Within r2SCAN meta-GGA, the neutral Zn_Pt defect in IrPt2Zn [Cmmm, orthorhombic] (32-atom supercell, referenced to the pure elements) is found to have a formation energy of -0.01 eV.
Within SCAN+rVV10, the neutral V_N defect (next to 1 Al, 3 Sc and 2 Y) in YSc3Al2N6 [C2/m, monoclinic] (36-atom supercell, referenced to the pure elements) (remark: doubtful: it includes the strain energy of another functional's geometry) is found to have a formation energy of 4.14 eV.
The neutral N_i defect in ZnGa2SnN4 [Pmm2, orthorhombic] (32-atom supercell, referenced to the pure elements) was studied in optB88-vdW (remark: doubtful: it includes the strain energy of another functional's geometry), where its formation energy equals 3.66 eV.
Within r2SCAN meta-GGA, the neutral Se_Te defect in KAcSeTe [R3m, rhombohedral] (28-atom supercell, referenced to the pure elements) is found to have a formation energy of -0.63 eV.
Within BEEF-vdW, a neutral Rh vacancy (site 4 of 4) in Sc2TaRh9 [P4/mmm] (48-atom cell, from the pure elements) (remark: doubtful: it includes the strain energy of another functional's geometry) is found to have a formation energy of 2.25 eV.
Within PBEsol+D3(BJ), the neutral S_i defect in In8Te4Se3S [P3m1, trigonal] (48-atom supercell, referenced to the pure elements) (remark: doubtful: it includes the strain energy of another functional's geometry) is found to have a formation energy of -0.75 eV.
The neutral V_Cu defect in YCuSi [P63/mmc, hexagonal] (24-atom supercell, referenced to the pure elements) was studied in r2SCAN meta-GGA, where its formation energy equals 1.30 eV.
Within DFT (PBEsol), a neutral Br interstitial in Li5NBr2 [Immm] (40-atom cell, from the pure elements) is found to have a formation energy of 0.35 eV.
The neutral Mg_Zn defect (site 4 of 4) in MgHgZn4S6 [P3m1, trigonal] (36-atom supercell, referenced to the pure elements) was studied in HSE06 hybrid DFT, where its formation energy equals -1.23 eV.
The neutral V_Pt defect in TiFePt2 [P4/mmm, tetragonal] (32-atom supercell, referenced to the pure elements) was studied in PET-OMat-S (machine-learned potential), where its formation energy equals 2.69 eV.
The neutral Zr_Ti defect (site 1 of 2) in Ti4Zr2C5 [R-3m, rhombohedral] (33-atom supercell, referenced to the pure elements) was studied in PET-MAD-S 1.6 (machine-learned potential), where its formation energy equals 0.29 eV.
Within WC, the neutral Ga_N defect (next to 1 B) in Ga2BN3 [Imm2, orthorhombic] (30-atom supercell, referenced to the pure elements) (remark: doubtful: it includes the strain energy of another functional's geometry) is found to have a formation energy of 7.45 eV.